Simulation summary

Crystal	Symmetry	System	Method	Remark	Result
MgVF6	R-3	neutral Mg vacancy, 32-atom cell	r2SCAN	-	spin polarisation near the Fermi level 99.97 %; net spin moment of the cell 2 μB; largest spin moment on one atom 0.785 μB
LiTl2TiCl6	#148	-	MS-B86bl	-	spin polarisation near the Fermi level 100 %; largest spin moment on one atom 0.917 μB
Sc4CoCu3 (110)	#123	8.9 Å film	r2SCAN	-	spin polarisation near the Fermi level -0.65 %; largest spin moment on one atom 1.399 μB
FePt2Ni (100)	#119	3.7 Å film	HISS	doubtful	spin polarisation near the Fermi level -19.32 %
Mg6MnGa2 (10-10)	#189	13.9 Å film	LDA	not the ground state; doubtful	spin polarisation near the Fermi level -41.16 %
Co3Ni2O8	#12	neutral vacant nickel site, 26-atom cell	PBEsol	doubtful	spin polarisation near the Fermi level -17.15 %; net spin moment of the cell 7.318 μB
Nb2WReSe8	#25	tellurium at the selenium position (site 3 of 4), 1 in 16	MS-B86bl	-	spin polarisation near the Fermi level 2.09 %
Hf2Mn3Fe	#166	neutral manganese on the hafnium site, 24-atom cell	HSE06	-	spin polarisation near the Fermi level -20.48 %; net spin moment of the cell 46.21 μB; largest spin moment on one atom 3.754 μB